C$_9$H$_7$ClO$_2$ in P2$_1$/c
functional: r²SCAN+rVV10
chlorine 3p occupation number per atom: 5.1
VBM-referenced center of mass of the occupied Cl 3p partial DOS: -2.42 eV

NpBr6Cl in C2/m
functional: r²SCAN+rVV10
neptunium 6d occupation number per atom: 2.4
neptunium 5f occupation number per atom: 3.9
VBM-referenced center of mass of the occupied Np 5f partial DOS: -1.16 eV
bromine 4p occupation number per atom: 5.1
VBM-referenced center of mass of the occupied Br 4p partial DOS: -1.74 eV
chlorine 3p occupation number per atom: 5.2

RaSr2MgSi2O8 in P-3m1
functional: r²SCAN
silicon 3p occupation number per atom: 0.9
VBM-referenced center of mass of the occupied Si 3p partial DOS: -3.61 eV
oxygen 2p occupation number per atom: 5.3
VBM-referenced center of mass of the occupied O 2p partial DOS: -2.12 eV

IrRhMn$_2$Ti$_2$Ge$_2$ in P$\bar{4}$m2
functional: r²SCAN
titanium 3d occupation number per atom: 2.9
VBM-referenced center of mass of the occupied Ti 3d partial DOS: -2.93 eV
manganese 3d occupation number per atom: 6.1
VBM-referenced center of mass of the occupied Mn 3d partial DOS: -1.55 eV
rhodium 4d occupation number per atom: 8.3
VBM-referenced center of mass of the occupied Rh 4d partial DOS: -4.00 eV